MgAu3In5 [C2/c] by DFT (r2SCAN) -> formation energy -0.37 eV atom⁻¹